{"formula": "F-terminated α-cristobalite SiO2(101) (4.9 F nm⁻²)", "case": "etch step (*O)SiF3 + FNO(g) → *ONO + SiF4(g) (FNO breaking the last Si-O back bond; once the site has reacted with 2 HF), periodic slab with a lateral area of 1.63 nm²", "xc": "r2SCAN+rVV10", "length of the new O-N bond in the product [Å]": 1.64}